First-principles data

[r2SCAN+D4] GeI2 (space group P-3m1): shear modulus G = 9 GPa, tensile modulus = 23 GPa
[r2SCAN meta-GGA] CuAl3O6 (space group R3): shear modulus G = 147 GPa, tensile modulus = 367 GPa